Simulation summary

Compound & Space group & System & Theory & Remark & Calculated E$_{g}$^dir (G0W0, no excitonic effects) [eV] \\
\hline
NaCl-type SrO & - & - & G0W0@r2SCAN & - & 5.73 \\
PrLuO$_{3}$ perovskite & - & - & G0W0@r2SCAN & 4f levels left out & 6.88 \\
ZnTiNb$_{2}$O$_{8}$ & C2/c, no. 15 & gap: G0W0 & G0W0@r2SCAN & - & 4.78 \\
β-SeO$_{2}$ & - & - & G0W0@r2SCAN & - & 6.43 \\
Ba$_{3}$Ga$_{4}$O$_{9}$ & P$\bar{1}$, no. 2 & - & G0W0@r2SCAN & - & 5.53 \\
Zr$_{2}$(PO$_{4}$)$_{2}$(SeO$_{4}$) & Pc, no. 7 & - & G0W0@r2SCAN & - & 6.84 \\
cubic Ca$_{3}$N$_{2}$ & - & - & G0W0@r2SCAN & - & 2.26 \\
RbSmSe4 & P4/nbm & - & G0W0@r2SCAN & 4f levels left out & 2.65 \\
layered LiCoO2 & R-3m & - & G0W0@r2SCAN & - & 3.01 \\
sanmartinite (ZnWO$_{4}$) & - & - & G0W0@r2SCAN & - & 4.54 \\
Y2GeO5 & C2/c & - & G0W0@r2SCAN & - & 6.65 \\
pyrite-type MgSe$_{2}$ & - & - & G0W0@r2SCAN & - & 3.41 \\
AsHS$_{2}$ & Pna2$_{1}$, no. 33 & gap: G0W0 & G0W0@r2SCAN & - & 4.21 \\
Pr$_{4}$O$_{4}$(PO$_{4}$)Cl & Pmn2$_{1}$, no. 31 & - & G0W0@r2SCAN & 4f levels left out & 6.96 \\
geikielite (MgTiO$_{3}$) & - & - & G0W0@r2SCAN & - & 6.01 \\
NbBO4 & I41/amd & - & G0W0@r2SCAN & - & 4.40 \\
SrPo & Fm$\bar{3}$m, no. 225 & - & G0W0@r2SCAN & - & 3.08 \\
AlGeO$_{3}$ & P$\bar{3}$1m, no. 162 & gap: G0W0 & G0W0@r2SCAN & - & 6.24 \\
Cs$_{2}$AgBiCl$_{6}$ double perovskite & - & - & G0W0@r2SCAN & - & 4.50 \\
thortveitite-type Sc$_{2}$Ge$_{2}$O$_{7}$ & C2/m, no. 12 & gap: G0W0 & G0W0@r2SCAN & - & 7.19 \\
Ca$_{4}$Ta$_{6}$O$_{19}$ & I23, no. 197 & - & G0W0@r2SCAN & - & 4.78 \\
Pr$_{2}$O$_{2}$Se & P$\bar{3}$m1, no. 164 & - & G0W0@r2SCAN & 4f levels left out & 4.21 \\
Sr$_{3}$Ge$_{2}$O$_{7}$ & I4/mmm, no. 139 & - & G0W0@r2SCAN & - & 4.69 \\
Ga2Ge2O7 & P21/c & - & G0W0@r2SCAN & - & 5.50 \\